DFT results

With PBEsol on rescaled r2SCAN geometries, we obtain for an unsupported 1.49-nm-thick nanosheet with (001) faces, made of TiSi$_{2}$ (titanium disilicide) (#70) (a < b < c setting, 7 atomic planes, 300 K, I ∥ [1$\bar{1}$0]) (remark: not checked against measurements) a G$_{ball}$/W of 6.98 G₀/nm, a ballistic conductance per unit cross-sectional area of 0.364 ×10¹⁵ S/m², an area-normalized ballistic conductance relative to bulk of 0.583 and a CRTA conductivity divided by the bulk value at identical τ of 0.358.
With r2SCAN, we obtain for a vanadium atom occupying an Al lattice site in wurtzite aluminium nitride a net atomic charge of V from Bader analysis, defect charge state +2 of 2.04 e, a net atomic charge of V from Bader analysis, defect charge state +1 of 1.89 e, a net atomic charge of V from Bader analysis, defect charge state 0 of 1.67 e and a net atomic charge of V from Bader analysis, defect charge state -1 of 1.36 e.
Calculations on TiCl4 adsorbed on TiN(111), with a full layer of O in the places of the next N, and H on one O in three (0.93 nm² cell) with r2SCAN+rVV10 yield a dipole moment change per cell upon adsorption (positive end outward = positive) of -1.09 e Å, a work function change upon adsorption of 2.11 eV, a zero-point energy correction to the adsorption energy of -0.02 eV and an adsorption entropy from harmonic vibrational frequencies at 250 °C and 1 bar of -186 J/(mol K).
Calculations on the reaction AlH$_{2}$* + NiCl$_{2}$* → AlH$_{2}$Cl* + NiCl* on the Al/Ni-terminated NiAl(110) surface with RPBE//rev-vdW-DF2 (remark: this method puts whole depositions too far uphill) yield a reaction energy at infinite separation of the adsorbed species of -0.43 eV.
With CCSD(T)//PBE0-D3(BJ), we obtain for the gas-phase reaction Ta(iBu)F4 → TaF4 + iBu a bond dissociation enthalpy at 298 K of 284.2 kJ mol⁻¹.
With r2SCAN, we obtain for F on O's site in amorphous In-Ga-Zn oxide (In:Ga:Zn = 1:1:2) (at an O site originally bonded to Zn at 1.98 Å, In at 2.11 Å, Zn at 2.13 Å, In at 2.21 Å, Fermi level at the conduction band minimum, against ½F2 and ½O2) (remark: a learned potential made the glass; not checked against measurements; one site in one model) an energy of formation for charge state +1 of -0.85 eV.
With r2SCAN-D4//ωB97X-D3(BJ), we obtain for gaseous GaMe(SiMe3) (name: methyl(trimethylsilyl)gallium) (remark: not checked against measurements) a vertical ionization energy of 6.45 eV, an AIE of 5.54 eV, a vertical electron affinity EA_v of 0.44 eV, an adiabatic electron affinity (AEA) of 0.98 eV and an anion vertical electron detachment energy (VEDE) of 1.38 eV.
Calculations on the gas-phase reaction In(OtBu)3 + H2O → In(OH)(OtBu)2 + tBuOH with ωB97M-V//PBE0-D3(BJ) (remark: not checked against measurements; the saddle lies below the separated products; the reactants first form a complex; the barrier from the reactants' complex may be much higher) yield a one-step enthalpic barrier at 298 K, measured from the isolated reactants of -53.4 kJ mol⁻¹, a Gibbs free energy of activation at 298 K and 1 bar (one step, relative to separated reactants) of -9 kJ mol⁻¹, a Gibbs free energy of activation at 500 K and 1 bar (one step, relative to separated reactants) of 21 kJ mol⁻¹ and a Gibbs free energy of activation at 700 K and 1 bar (one step, relative to separated reactants) of 51 kJ mol⁻¹.
Calculations on the v$_{\mathrm{Si}}$–Ge$_{\mathrm{Si}}$ pair in diamond cubic elemental silicon (charge +1, spin 1/2, about Cs symmetry, nucleus: Si with 3 Si at 2.34 Å, with the most spin) with DD-PBE0 on HSE06 geometries (remark: sensitive to the k-mesh) yield a ∫(ρ↑ − ρ↓) dV over the atom's Voronoi cell of 0.483 electrons.
With ωB97M-V//ωB97X-D3(BJ), we obtain for gaseous SnMe3(SiMe3) (name: trimethyl(trimethylsilyl)tin) (remark: the ion is at best metastable) a H 1s weight in the excess-electron MO of the relaxed anion of 4 %, an excess-electron orbital weight outside the occupied free-atom shells (relaxed anion) of 9 % and an rms radius of the anion orbital holding the extra electron after geometry relaxation of 2.7 Å.
With HSE06 + Boltzmann transport with a constant mean free path, we obtain for rock-salt tantalum(IV) carbide (cell and coordinates from the r²SCAN meta-GGA) (remark: the same calculation in r2SCAN missed its lab check) an apparent carrier conc. n$_{Hall}$ at 295 K (from magnitude of avg. R$_{H}$) of 6.38 ×10²² cm⁻³ and a Hall mobility per nm of mean free path at 295 K of 1.40 cm²/(V s).
Calculations on interstitial H next to interstitial H in monoclinic ZrO2 (P21/c) (in its lowest form at each charge) with DD-r2SCAN (remark: not checked against measurements) yield a lowest eigenvalue of the elastic dipole tensor in charge state 0 (positive for lattice expansion) of 3.2 eV, a median of the three elastic dipole tensor eigenvalues for the defect with charge 0 (positive when the crystal tends to expand) of 4.3 eV and a largest principal value of the elastic dipole tensor in charge state 0 (positive for lattice expansion) of 6.9 eV.
With LAK on r2SCAN geometries, we obtain for an In atom (neighbours O at 2.08, 2.12, 2.15, 2.16 and 2.24 Å; nearest metal Zn at 3.17 Å; 2.75 Å from the defect) at interstitial H (charge 0; as H on metal; nearest metals Zn at 1.8 Å, In at 2.3 Å, In at 2.8 Å, Zn at 3.0 Å and Ga at 3.1 Å) in amorphous mixed oxide of indium, gallium and zinc in the atomic proportions 3:1:2 (remark: a learned potential made the glass; the structure isn't a minimum in HSE06; this form is never the stable one in HSE06) a s-orbital spin population in the atom's PAW sphere of -0.003 electrons, an atomic p spin population (PAW sphere) of -0.003 electrons and a n$_{d}$↑ − n$_{d}$↓ in the atom's PAW sphere of -0.001 electrons.
With HSE06 (partly with r2SCAN force constants) + T-matrix and Boltzmann transport, we obtain for P on Ga's site in zinc-blende GaAs (F-43m) (neutral, 1e20 defects/cm³, 300 K, relaxation-time approximation) (remark: the same calculation in r2SCAN missed its lab check; from a small supercell, whose images affect the defect strongly; the force constants are rough) a phonon frequency at 50% thermal conductivity accumulation of 2.6 THz and a phonon MFP Λ at κ$_{cum}$/κ$_{L}$ = 50% of 55 nm.
With HISS, we obtain for oxygen vacancy near the HfO$_{2}$/Si(001) interface (5.3 Å inside amorphous HfO$_{2}$ from interface 1 between HfO$_{2}$ and the upper (001) surface of Si, 3-fold Hf-coordinated site) (remark: one site in one model; one charge is only metastable; the glass itself may hold the carrier; the defect moves or rebonds away from this site; not converged with the cell's size; a lower structure may be missing; the same calculation in HSE06 missed its lab check) a +2/0 CTL with respect to the VBM of Si of 2.32 eV.
With PBE0-D3(BJ)/SMD//B3LYP-D4, we obtain for the reaction H$_{2}$O$_{2}$ + Si(SiH$_{3}$)$_{3}$(SiH$_{2}$OH) → H$_{2}$O + Si(SiH$_{3}$)$_{3}$(OSiH$_{2}$OH) in aqueous solution (un-ionized molecules at 1 M in pure water, without explicit solvation) (remark: checked against only a few measurements) a change in Gibbs energy on reaction at 25 °C of -472.3 kJ mol⁻¹.
With rev-vdW-DF2, we obtain for HF* → F* + H* on Al/Rh-terminated RhAl(110) (remark: not checked against measurements) a reaction energy at infinite separation of the adsorbed species of -1.09 eV.
Calculations on the second transition state in the aqueous cleavage of the Si-H bond of Si(OH)3-H by water (3 further explicit waters, in pure water, associative path; at this point: Si-H breaks and H transfer) with B3LYP-D4/C-PCM yield a Si–H(leaving group) distance of 1.715 Å and an unsigned wavenumber of the imaginary mode of 737 cm-1.
Calculations on B2 AuY (cell and coordinates from the r²SCAN meta-GGA) with HSE06 + Boltzmann transport with a constant mean free path (remark: the same calculation in r2SCAN missed its lab check) yield an ordinary Hall coefficient R$_{0}$ in the weak-field limit at 295 K (negative for electron-like carriers) of 0.520 ×10⁻¹⁰ m³/C.
Calculations on SrTiO$_{3}$ in its perovskite form ((111)-oriented film under -3% biaxial strain, space group C2/m, pseudocubic setting with a ≤ b ≤ c) with PBEsol (remark: the same calculation in r2SCAN+rVV10 missed its lab check; r2SCAN+rVV10 missed a lab check of how strain shifts anatase's soft mode; omits the quantum motion that keeps real SrTiO3 non-polar) yield a soft phonon frequency for polarization along a of 77 cm-1, a soft phonon frequency for polarization along b of 77 cm-1, a soft TO mode frequency for E ∥ c of 77 cm-1, a Δε$_{soft}$/ε$_{ion}$ along a of 0.59, a proportion of the ionic dielectric response along b arising from the soft phonon of 0.50 and a ratio of the soft-mode dielectric strength to the ionic permittivity along c of 0.50.
With harmonic transition-state theory on optB88-vdW//rev-vdW-DF2, we obtain for the reaction CuCl* → Cu* + Cl* on Al-terminated θ-CuAl2(001) precovered with 4.1 CH3 per nm² (surface cell area 1.46 nm²) (remark: the same calculation in rev-vdW-DF2 missed its lab check on clean surfaces' barriers; the surface itself rearranges; an adsorbed atom has sunk below the surface; no saddle, as the path falls straight to the products) a log10 k$_{b}$ (s⁻¹ per site, unit coverages) at 300 °C of 7.7.
Calculations on the gas-phase reaction CF3I → CF3 + I with PBE0-D3(BJ) yield a C-I bond distance to the departing ligand in the reactant complex of 2.147 Å, a total Wiberg-Mayer bond order to the dissociating ligand of 0.94, a relaxed force constant of the bond that breaks of 211 N/m, a q$_{Bader}$(leaving ligand) in the reactant of 0.14 e and a D$_{e}$ (frozen fragment geometries) of 251 kJ mol⁻¹.
With r2SCAN+rVV10, we obtain for an N atom (bonded to 2 C and Ti; N-C 1.45 Å, N-Ti 1.99 Å) of intact adsorbed Ti(NMe2)4 on bare RuAl(110) (coverage 1.00 per nm²) a vertical offset Δz from the highest non-H atom of the pre-adsorption surface of 4.7 Å.
Calculations on a Zn atom (bonded to 4 O at 1.89 to 2.14 Å) in amorphous InGaZnO4 (defect-free, quenched sample 6) with r2SCAN (remark: such values missed their lab check; a learned potential made the glass) yield an electric quadrupole interaction constant C_Q(⁶⁷Zn) of 20.3 MHz and a η (EFG) of 0.45.